Relaxed structures from a DFT study of CoCl adsorbed on Si-terminated CoSi2(111) precovered with 5.4 CH3 per nm²

They can include metastable forms and reference structures, such as a clean host or a free molecule. Learned potentials proposed many of the starting structures, and made any amorphous part.

A slab (C6ClCo37H18Si72), relaxed in rev-vdW-DF2 with the first 54 atoms held:
134
Lattice="11.3475 0 0 -5.6737 9.8272 0 0 0 25" pbc="T T F"
Si 0 2.184 6
Si 3.783 2.184 6
Si 7.565 2.184 6
Si -1.891 5.46 6
Si 1.891 5.46 6
Si 5.674 5.46 6
Si -3.782 8.735 6
Si 0 8.735 6
Si 3.783 8.735 6
Co 1.891 1.092 6.772
Co 5.674 1.092 6.772
Co 9.456 1.092 6.772
Co 0 4.368 6.772
Co 3.783 4.368 6.772
Co 7.565 4.368 6.772
Co -1.891 7.643 6.772
Co 1.891 7.643 6.772
Co 5.674 7.643 6.772
Si 0 0 7.544
Si 3.783 0 7.544
Si 7.565 0 7.544
Si -1.891 3.276 7.544
Si 1.891 3.276 7.544
Si 5.674 3.276 7.544
Si -3.783 6.552 7.544
Si 0 6.552 7.544
Si 3.783 6.552 7.544
Si 1.891 1.092 9.088
Si 5.674 1.092 9.088
Si 9.456 1.092 9.088
Si 0 4.368 9.088
Si 3.783 4.368 9.088
Si 7.565 4.368 9.088
Si -1.891 7.643 9.088
Si 1.891 7.643 9.088
Si 5.674 7.643 9.088
Co 0 0 9.861
Co 3.783 0 9.861
Co 7.565 0 9.861
Co -1.891 3.276 9.861
Co 1.891 3.276 9.861
Co 5.674 3.276 9.861
Co -3.783 6.552 9.861
Co 0 6.552 9.861
Co 3.783 6.552 9.861
Si 0 2.184 10.633
Si 3.783 2.184 10.633
Si 7.565 2.184 10.633
Si -1.891 5.46 10.633
Si 1.891 5.46 10.633
Si 5.674 5.46 10.633
Si -3.782 8.735 10.633
Si 0 8.735 10.633
Si 3.783 8.735 10.633
Si 0.011 0.017 12.136
Si 7.585 0.019 12.137
Si 3.797 6.546 12.147
Si -1.876 9.81 12.122
Si -1.875 3.315 12.151
Si 1.903 3.329 12.151
Si 5.699 3.327 12.152
Si -3.78 6.555 12.155
Si 0.027 6.556 12.156
Co 3.799 2.213 12.86
Co 0.017 2.238 13.005
Co 7.579 2.238 13.006
Co -3.771 8.77 13.021
Co 0.014 8.771 13.021
Co 3.796 8.776 13.007
Co -1.879 5.495 13.057
Co 1.932 5.479 13.089
Co 5.657 5.478 13.085
Si 1.896 1.123 13.493
Si 5.696 1.122 13.495
Si 9.469 1.126 13.527
Si 1.911 7.666 13.535
Si 5.677 7.665 13.536
Si 0.009 4.393 13.609
Si 7.576 4.393 13.609
Si -1.88 7.662 13.56
Si 3.793 4.294 13.698
Si 3.799 1.528 14.998
Si 0.023 1.389 15.273
Si 7.576 1.39 15.274
Si -3.789 7.966 15.292
Si 0.043 7.968 15.291
Si 3.799 7.976 15.313
Si -1.878 4.678 15.384
Si 1.926 4.701 15.365
Si 5.662 4.703 15.366
Co 1.971 0.323 15.601
Co 5.628 0.325 15.607
Co 9.472 0.306 15.594
Co 1.916 6.868 15.622
Co 5.684 6.87 15.623
Co 0.04 3.552 15.714
Co 7.548 3.554 15.715
Co -1.871 6.877 15.675
Co 3.795 3.61 15.974
Si 9.47 2.453 16.65
Si -1.878 9.023 16.56
Si 1.89 9.06 16.62
Si 5.706 9.062 16.62
Si 1.866 2.519 16.706
Si 5.722 2.517 16.706
Si 0.022 5.786 16.661
Si 7.568 5.787 16.662
Si 3.794 5.855 16.698
Co 3.792 1.433 17.195
C 9.483 2.511 18.548
C 1.823 9.169 18.509
C 5.789 9.181 18.51
C 0.031 5.825 18.558
C 7.589 5.828 18.558
C 3.814 5.867 18.595
H 0.528 0.331 18.802
H 7.721 0.368 18.833
Cl -1.905 9.516 18.782
H -1.458 3.474 18.888
H 8.222 5.018 18.945
H -3.355 6.788 18.917
H 0.379 6.803 18.92
H 6.453 8.406 18.917
H 0.815 8.919 18.87
H 10.12 1.713 18.953
H 8.466 2.399 18.952
H 0.697 5.042 18.951
H 4.472 5.063 18.956
H -0.98 5.659 18.953
H 2.805 5.684 18.99
H 6.576 5.693 18.961
H 4.181 6.829 18.984
H 2.55 8.487 18.972
H 4.791 9.068 18.957

A slab (C6ClCo37H18Si72), relaxed in rev-vdW-DF2 with the first 54 atoms held:
134
Lattice="11.3475 0 0 -5.6737 9.8272 0 0 0 25" pbc="T T F"
Si 0 2.184 6
Si 3.783 2.184 6
Si 7.565 2.184 6
Si -1.891 5.46 6
Si 1.891 5.46 6
Si 5.674 5.46 6
Si -3.782 8.735 6
Si 0 8.735 6
Si 3.783 8.735 6
Co 1.891 1.092 6.772
Co 5.674 1.092 6.772
Co 9.456 1.092 6.772
Co 0 4.368 6.772
Co 3.783 4.368 6.772
Co 7.565 4.368 6.772
Co -1.891 7.643 6.772
Co 1.891 7.643 6.772
Co 5.674 7.643 6.772
Si 0 0 7.544
Si 3.783 0 7.544
Si 7.565 0 7.544
Si -1.891 3.276 7.544
Si 1.891 3.276 7.544
Si 5.674 3.276 7.544
Si -3.783 6.552 7.544
Si 0 6.552 7.544
Si 3.783 6.552 7.544
Si 1.891 1.092 9.088
Si 5.674 1.092 9.088
Si 9.456 1.092 9.088
Si 0 4.368 9.088
Si 3.783 4.368 9.088
Si 7.565 4.368 9.088
Si -1.891 7.643 9.088
Si 1.891 7.643 9.088
Si 5.674 7.643 9.088
Co 0 0 9.861
Co 3.783 0 9.861
Co 7.565 0 9.861
Co -1.891 3.276 9.861
Co 1.891 3.276 9.861
Co 5.674 3.276 9.861
Co -3.783 6.552 9.861
Co 0 6.552 9.861
Co 3.783 6.552 9.861
Si 0 2.184 10.633
Si 3.783 2.184 10.633
Si 7.565 2.184 10.633
Si -1.891 5.46 10.633
Si 1.891 5.46 10.633
Si 5.674 5.46 10.633
Si -3.782 8.735 10.633
Si 0 8.735 10.633
Si 3.783 8.735 10.633
Si 1.901 3.264 12.127
Si 5.67 3.261 12.147
Si 9.434 3.256 12.133
Si -0.003 6.538 12.134
Si 3.786 6.53 12.145
Si 7.553 6.528 12.147
Si -1.893 9.808 12.138
Si 1.894 9.808 12.136
Si 5.661 9.786 12.139
Co -0.025 2.151 12.946
Co 3.758 2.163 13.027
Co 7.547 2.156 13.031
Co -1.916 5.435 13.027
Co 1.878 5.43 13.024
Co -3.803 8.706 13.023
Co -0.019 8.71 13.009
Co 3.767 8.709 13.037
Co 5.66 5.436 13.052
Si 1.894 1.054 13.529
Si 5.668 1.073 13.536
Si -0.02 4.371 13.509
Si -1.897 7.631 13.538
Si 1.882 7.63 13.535
Si 9.455 1.078 13.566
Si 3.786 4.357 13.571
Si 7.559 4.354 13.579
Si 5.674 7.622 13.588
Si 0.704 2.593 15.021
Si 4.506 2.551 15.29
Si 8.264 2.567 15.295
Si -1.157 5.891 15.287
Si 2.605 5.875 15.291
Si -3.04 9.138 15.284
Si 0.731 9.133 15.306
Si 4.491 9.138 15.297
Si 6.388 5.851 15.371
Co 6.403 1.488 15.61
Co 0.736 4.751 15.612
Co -1.147 8.066 15.599
Co 2.629 8.052 15.599
Co 2.577 1.528 15.662
Co 10.182 1.509 15.666
Co 4.488 4.744 15.692
Co 8.333 4.765 15.662
Co 6.416 8.077 15.688
Si 0.717 0.374 16.631
Si 4.518 0.405 16.628
Si 8.291 0.406 16.647
Si -1.172 3.684 16.583
Si 2.642 3.694 16.641
Si 0.739 6.963 16.628
Si 6.421 3.661 16.66
Si -3.024 6.964 16.651
Si 4.494 6.972 16.655
Co 0.774 2.559 17.209
C 8.341 0.406 18.541
C 4.387 0.464 18.518
C -3.034 6.928 18.547
C 0.726 6.868 18.52
C 6.433 3.647 18.558
C 4.497 6.934 18.552
H 4.114 1.479 18.841
Cl -0.732 3.412 18.82
H 9.371 0.218 18.881
H 8.032 1.384 18.936
H 5.837 2.808 18.941
H 7.464 3.549 18.929
H 0.074 6.049 18.853
H 3.869 6.11 18.922
H 7.662 6.12 18.907
H -2.022 6.74 18.932
H 1.739 6.664 18.895
H 5.521 6.785 18.923
H -2.074 9.606 18.865
H 5.338 0.18 18.992
H 6.004 4.578 18.953
H 0.368 7.81 18.96
H -3.402 7.881 18.955
H 4.121 7.882 18.96
H 2.008 9.456 18.955

A slab (C6ClCo37H18Si72), relaxed in rev-vdW-DF2 with the first 54 atoms held:
134
Lattice="11.3475 0 0 -5.6737 9.8272 0 0 0 25" pbc="T T F"
Si 0 2.184 6
Si 3.783 2.184 6
Si 7.565 2.184 6
Si -1.891 5.46 6
Si 1.891 5.46 6
Si 5.674 5.46 6
Si -3.782 8.735 6
Si 0 8.735 6
Si 3.783 8.735 6
Co 1.891 1.092 6.772
Co 5.674 1.092 6.772
Co 9.456 1.092 6.772
Co 0 4.368 6.772
Co 3.783 4.368 6.772
Co 7.565 4.368 6.772
Co -1.891 7.643 6.772
Co 1.891 7.643 6.772
Co 5.674 7.643 6.772
Si 0 0 7.544
Si 3.783 0 7.544
Si 7.565 0 7.544
Si -1.891 3.276 7.544
Si 1.891 3.276 7.544
Si 5.674 3.276 7.544
Si -3.783 6.552 7.544
Si 0 6.552 7.544
Si 3.783 6.552 7.544
Si 1.891 1.092 9.088
Si 5.674 1.092 9.088
Si 9.456 1.092 9.088
Si 0 4.368 9.088
Si 3.783 4.368 9.088
Si 7.565 4.368 9.088
Si -1.891 7.643 9.088
Si 1.891 7.643 9.088
Si 5.674 7.643 9.088
Co 0 0 9.861
Co 3.783 0 9.861
Co 7.565 0 9.861
Co -1.891 3.276 9.861
Co 1.891 3.276 9.861
Co 5.674 3.276 9.861
Co -3.783 6.552 9.861
Co 0 6.552 9.861
Co 3.783 6.552 9.861
Si 0 2.184 10.633
Si 3.783 2.184 10.633
Si 7.565 2.184 10.633
Si -1.891 5.46 10.633
Si 1.891 5.46 10.633
Si 5.674 5.46 10.633
Si -3.782 8.735 10.633
Si 0 8.735 10.633
Si 3.783 8.735 10.633
Si 0.01 0.021 12.136
Si 7.582 0.019 12.14
Si -1.879 3.304 12.144
Si 1.901 3.311 12.139
Si 5.694 3.312 12.148
Si -3.776 6.566 12.149
Si -1.877 9.814 12.127
Si 0.025 6.564 12.15
Si 3.8 6.557 12.152
Co 3.794 2.207 12.884
Co 0.012 2.233 13.02
Co 7.575 2.23 13.019
Co -1.881 5.502 13.031
Co -3.776 8.771 13.031
Co 0.017 8.768 13.023
Co 3.795 8.777 13.014
Co 1.929 5.479 13.054
Co 5.673 5.481 13.054
Si 1.891 1.12 13.509
Si 5.689 1.114 13.519
Si 9.465 1.124 13.53
Si 1.906 7.661 13.55
Si 5.677 7.664 13.543
Si 3.796 4.313 13.643
Si 0.004 4.397 13.56
Si 7.588 4.39 13.579
Si -1.879 7.663 13.559
Si 3.785 1.525 15.036
Si 0.017 1.389 15.288
Si 7.575 1.392 15.282
Si 1.895 4.696 15.309
Si 5.706 4.697 15.289
Si -3.788 7.976 15.294
Si 0.041 7.992 15.308
Si 3.796 7.995 15.277
Si -1.875 4.692 15.351
Co 1.965 0.339 15.638
Co 9.468 0.31 15.602
Co 0.025 3.559 15.642
Co 5.609 0.357 15.66
Co 7.57 3.56 15.698
Co -1.871 6.882 15.67
Co 1.919 6.867 15.666
Co 5.679 6.863 15.654
Co 3.806 3.631 15.89
Si 3.8 5.835 16.514
Si 9.485 2.468 16.641
Si 0.014 5.77 16.645
Si 7.583 5.791 16.644
Si -1.888 9.026 16.551
Si 1.892 9.07 16.632
Si 5.696 9.067 16.627
Si 1.847 2.514 16.661
Si 5.747 2.54 16.668
Co 3.847 1.463 17.281
C 9.486 2.505 18.54
C 0.052 5.804 18.544
C 7.526 5.867 18.536
C 1.856 9.119 18.525
C 5.721 9.1 18.525
C 2.199 2.539 18.562
Cl -1.711 9.403 18.77
H 10.954 0.207 18.9
H 7.229 0.29 18.877
H 8.843 1.708 18.941
H 3.244 2.285 18.908
H -0.845 2.376 18.939
H 9.092 3.466 18.899
H 2.081 3.584 18.885
H 6.644 5.323 18.909
H 1.089 5.724 18.906
H -0.38 6.745 18.917
H -3.883 6.913 18.868
H 5.138 8.255 18.922
H 1.122 8.397 18.905
H 2.846 8.869 18.934
H -4.595 9.025 18.901
H -0.531 4.968 18.954
H -2.915 5.428 18.977
H 1.516 1.872 19.107

A slab (C6Co36H18Si72), relaxed in rev-vdW-DF2 with the first 54 atoms held:
132
Lattice="11.3475 0 0 -5.6737 9.8272 0 0 0 25" pbc="T T F"
Si 0 2.184 6
Si 3.783 2.184 6
Si 7.565 2.184 6
Si -1.891 5.46 6
Si 1.891 5.46 6
Si 5.674 5.46 6
Si -3.782 8.735 6
Si 0 8.735 6
Si 3.783 8.735 6
Co 1.891 1.092 6.772
Co 5.674 1.092 6.772
Co 9.456 1.092 6.772
Co 0 4.368 6.772
Co 3.783 4.368 6.772
Co 7.565 4.368 6.772
Co -1.891 7.643 6.772
Co 1.891 7.643 6.772
Co 5.674 7.643 6.772
Si 0 0 7.544
Si 3.783 0 7.544
Si 7.565 0 7.544
Si -1.891 3.276 7.544
Si 1.891 3.276 7.544
Si 5.674 3.276 7.544
Si -3.783 6.552 7.544
Si 0 6.552 7.544
Si 3.783 6.552 7.544
Si 1.891 1.092 9.088
Si 5.674 1.092 9.088
Si 9.456 1.092 9.088
Si 0 4.368 9.088
Si 3.783 4.368 9.088
Si 7.565 4.368 9.088
Si -1.891 7.643 9.088
Si 1.891 7.643 9.088
Si 5.674 7.643 9.088
Co 0 0 9.861
Co 3.783 0 9.861
Co 7.565 0 9.861
Co -1.891 3.276 9.861
Co 1.891 3.276 9.861
Co 5.674 3.276 9.861
Co -3.783 6.552 9.861
Co 0 6.552 9.861
Co 3.783 6.552 9.861
Si 0 2.184 10.633
Si 3.783 2.184 10.633
Si 7.565 2.184 10.633
Si -1.891 5.46 10.633
Si 1.891 5.46 10.633
Si 5.674 5.46 10.633
Si -3.782 8.735 10.633
Si 0 8.735 10.633
Si 3.783 8.735 10.633
Si 0.013 0.016 12.134
Si 3.796 0.006 12.142
Si 7.579 0.018 12.134
Si -1.876 3.3 12.14
Si 1.906 3.305 12.148
Si 5.688 3.306 12.149
Si -3.772 6.556 12.14
Si 0.015 6.557 12.139
Si 3.795 6.563 12.134
Co 0.018 2.219 13.01
Co 3.795 2.209 12.981
Co 7.574 2.223 13.009
Co -1.879 5.484 13.031
Co 1.911 5.49 13.041
Co 5.675 5.491 13.039
Co -3.772 8.76 13
Co 0.015 8.763 13
Co 3.794 8.777 13.006
Si 1.895 1.099 13.534
Si 5.693 1.102 13.533
Si 9.466 1.115 13.519
Si -1.88 7.652 13.535
Si 1.91 7.664 13.524
Si 5.676 7.665 13.524
Si 0.007 4.385 13.567
Si 3.792 4.372 13.582
Si 7.576 4.389 13.567
Si 3.797 1.405 15.183
Si -0.014 1.375 15.261
Si 7.607 1.381 15.259
Si -1.881 4.677 15.334
Si 1.902 4.683 15.294
Si 5.681 4.686 15.296
Si -3.795 7.939 15.263
Si 0.047 7.941 15.262
Si 3.797 7.934 15.3
Co 9.469 0.263 15.589
Co 1.913 6.835 15.602
Co 5.683 6.838 15.602
Co -1.871 6.865 15.639
Co 1.917 0.293 15.668
Co 5.68 0.296 15.666
Co 0.02 3.542 15.665
Co 7.564 3.548 15.666
Co 3.791 3.55 15.737
Si -1.875 9.036 16.444
Si 1.895 2.479 16.473
Si 5.694 2.481 16.471
Si 9.468 2.45 16.622
Si 0.023 5.752 16.629
Si 7.57 5.758 16.629
Si 1.917 9.015 16.619
Si 5.678 9.015 16.621
Si 3.795 5.764 16.652
C 9.463 2.492 18.521
C 3.814 5.722 18.548
C 0.023 5.769 18.527
C 7.605 5.805 18.527
C 1.823 9.101 18.512
C 5.781 9.111 18.513
H 0.418 0.296 18.811
H 0.808 8.838 18.845
H 7.708 0.298 18.851
H 10.087 1.682 18.922
H 8.439 2.381 18.908
H -1.476 3.446 18.881
H 0.658 4.956 18.911
H 4.538 4.965 18.886
H 8.21 4.975 18.918
H 2.823 5.439 18.931
H -0.994 5.632 18.917
H 6.589 5.711 18.935
H 0.408 6.727 18.903
H -3.304 6.752 18.878
H -4.81 8.405 18.884
H 4.096 6.696 18.975
H 2.542 8.416 18.984
H 4.815 8.882 18.986
